First-principles data

According to HSE06 band edges on the r2SCAN+rVV10 line-up, a shorted capacitor of polar (Pca21) ZrO2 (001) between RuAl(110) electrodes (8 cation planes thick, CsCl-type RuAl strained to fit the film, abrupt single-domain model, polarization counted from cubic fluorite) (remark: this method missed its lab check) has an electron SBH at the interface on the tail side of the polarization vector of 2.01 eV, a Φ_n (P pointing toward the interface) of 2.19 eV, a φ_Bp at the interface where P points from the electrode into the film of 3.54 eV and a Schottky barrier for holes Φ_Bp (P toward the contact) of 3.36 eV.

At the transition-state theory on optB88-vdW//r2SCAN+rVV10 level, the reaction O-H* + Ru(dmbd)(CO)3 → O-Ru(CO)3(dmbd·H)* (Ru(dmbd)(CO)3 = tricarbonyl(2,3-dimethylbutadiene)ruthenium) at a full inhibitor layer of butylphosphonic acid (bound by BuPO3H2 + OH* → PC4H10O3* + H2O; 3.4 per nm²) on amorphous SiO2 with 4.1 OH per nm² (1.45 nm² cell, gas at 10 Pa) (remark: not checked against measurements; from a constrained structure, not a true saddle; one patch of a glass that a learned potential made; the final products' energy is unknown; the slab has a lower form; with estimated vibrations) shows a log10 of the site-normalised net rate (s⁻¹) at 150 °C, parallel reactions not considered of -53.5, a log10 of the site-normalised net rate (s⁻¹) at 250 °C, parallel reactions not considered of -43.5 and a log10 of the site-normalised net rate (s⁻¹) at 350 °C, parallel reactions not considered of -36.6.

According to HSE06, vanadium incorporated on the Ge sublattice in cristobalite-like GeSe2 [I-42d] (remark: less sure for a partly filled d or f shell; a charge may not be stable; the host's gap may be too narrow; this method missed its lab check) has a trap level E_t − E_v (0/+1) of 0.08 eV, a trap depth E_c − E_t (0/+1) of 2.39 eV, a trap level E_t − E_v (-3/-1) of 2.37 eV and a trap depth E_c − E_t (-3/-1) of 0.10 eV.

At the ωB97M-V//ωB97X-D3(BJ) level, the gas-phase dissociation CF3CH2OCF2CHF2⁻ (in loosely held pieces) → CHF2CF2O + CF3CH2⁻ (parent molecule: 1,1,2,2-tetrafluoroethyl 2,2,2-trifluoroethyl ether) (remark: not checked against measurements) shows a dissociation energy at 0 K of 3.24 eV.

At the optB86b-vdW level, a 3-layer WSe2 nanosheet with AbA CaC AbA interlayer registry (atomic planes listed from the bottom, A/B/C for anions and a/b/c for cations) (remark: not checked against measurements) shows a lattice constant a (taken from the isolated layer and kept fixed) of 3.297 Å, a binding energy per interface between layers of 24.73 meV/Å^2, an electrostatic potential step Δφ across the slab (vacuum above minus below) of 0.0 mV and an out-of-plane polarization P_2D (positive upward) of 0.000 pC/m.

According to r2SCAN+rVV10, the reaction Si2H6(g) + H* → Si2H5* + H2(g) (exchange with a surface group; the molecule's Si atom gives one of its own H atoms to the leaving group, and takes the surface's) at a surface Si atom at a step's edge on H/Si(001)-(2×1) with unrebonded SB-type steps (4.73 nm² simulation cell) (remark: not checked against measurements) has a pre-reaction adsorption energy, negative when bound of -0.31 eV, a reaction energy from separated reactants to separated products of -0.13 eV, an energy of the adsorbed products relative to the separated reactants, before desorption of -0.15 eV and a desorption energy of the gaseous product of 0.02 eV.

At the HISS level, oxygen interstitial (O_i) in low-density amorphous InGaZnO4, density 4.75 g/cc (at a site where it rests at charge 0 as a peroxide ion, with O bonded to Ga at 1.90 Å, In at 2.28 Å, and O bonded to Zn at 2.15 Å, In at 2.25 Å, In at 2.26 Å) (remark: a learned potential made the glass; not checked against measurements, and a related check on crystals missed; a single hole may be bound too weakly; one site in one model) shows a trap depth E_c − E_t (-1/0) of 0.99 eV and a trap level E_t − E_v (-1/0) of 2.47 eV.

According to RPBE//rev-vdW-DF2, the surface reaction CCHCH2CC* + O* ⟶ CCHCHCC* + OH* on the Ru(0001) slab has an activation energy relative to the separately adsorbed reactants of 1.64 eV.

According to r2SCAN on HSE06 geometries, interstitial Au in monoclinic HfO2 (charge +2, spin 1/2, about Ci symmetry, nucleus: O with 3 Hf at 2.03 to 2.14 Å, 4.75 Å from the atom with the most spin, mean of 2 alike) (remark: this charge is never the stable one) has a C_Q(¹⁷O) of 0.54 MHz and a spin-up minus spin-down electron count in the atom's Voronoi cell of 0.009 electrons.

At the r2SCAN level, polar orthorhombic ZrO2 (space group 29) with cation-site Ni at 9.38% and compensating O vacancies on 4.69% of the O sublattice (stress-free, one Zr29Ni3O61 SQS, homogeneous ferroelectric reversal, oxygen shifting across the cation planes via the Pbcm phase) (remark: not checked against measurements) shows a ferroelectric switching barrier of 150.4 meV per formula unit, an energy difference between the reversed and initial states at fixed dopant positions of 38.3 meV per formula unit and a spontaneous polarization P_s (half the switched charge along c) of 73.3 μC/cm2.

According to r2SCAN, NiAl [Pm-3m] ((110) biaxial tension, equal in-plane strains, zero out-of-plane normal stress) has an ε_zz at ε_xx = ε_yy = 0.8% of -0.5 %, an ε_zz at ε_xx = ε_yy = 2% of -1.3 %, an ε_zz at ε_xx = ε_yy = 4% of -2.6 %, an ε_zz at ε_xx = ε_yy = 6% of -3.9 %, an ε_zz at ε_xx = ε_yy = 8% of -5.4 % and an ε_zz at ε_xx = ε_yy = 10% of -7.0 %.

At the r2SCAN level, interstitial Al in Al5Mo [R-3c] (Al-Al dumbbell on Al's site, lowest such form found) shows a relaxation volume in a 192-site supercell of 23.1 Å³.

According to RPBE//rev-vdW-DF2, HfCl2 on Hf/N-terminated HfN(100) (remark: the same calculation in rev-vdW-DF2 missed its lab check) has a reaction energy of formation from solid hafnium, gaseous HCl and gaseous H2 of -3.33 eV.

According to transition-state theory on rev-vdW-DF2//r2SCAN+rVV10, the reaction [C6H5N]H* + Hf(NMe2)4 → [C6H5N]Hf(NMe2)3* + HNMe2 (Hf(NMe2)4 = tetrakis(dimethylamido)hafnium) at a full inhibitor layer of aniline (bound by aniline → C6H6N* + ½ H2; 2.0 per nm²), less one molecule per cell, on bare cobalt(0001) (surface cell area 1.47 nm², p = 10 Pa) (remark: not checked against measurements; with estimated vibrations) has an Arrhenius activation energy for reaction from the adsorbed state (250 °C) of 0.61 eV, a lg(k/s⁻¹) for the reaction starting from the adsorbed state, 250 °C of 4.0, a common logarithm of the rate coefficient for the reverse process (per second) at 250 °C of 4.8 and a lg of the reactive collision probability at the surface at 250 °C of -6.1.

According to HSE06-D3//r2SCAN+rVV10, HfCl4 adsorption complex on hydroxylated wz-ZnO(10-10) (3.0 terminal OH/nm², 3.0 bridging OH/nm², 3.0 H2O/nm²) (molecular adsorbate, areal density 0.75 nm⁻²) (remark: not checked against measurements; a bond of the surface opens) has an energy of adsorption, negative when adsorption is favorable of -2.34 eV.

At the r2SCAN level, Ga incorporated on the Ti sublattice in rutile TiO2 [P4_2/mnm] (q = -1) (remark: such values missed their lab check) shows an initial-state O 1s core-level binding energy shift relative to the pristine crystal, averaged over 4 atoms at 2.0 Å from the defect center (lower value of 2 inequivalent site types at that distance) of -0.14 eV, a mean O 1s BE shift vs. defect-free bulk in the initial-state approximation (2 atoms 2.0 Å from the defect centre, higher-valued of 2 groups at this distance) of -0.01 eV and an initial-state O 1s BE shift vs. the perfect crystal (avg. of 4 atoms, 3.5 Å from defect center) of -0.02 eV.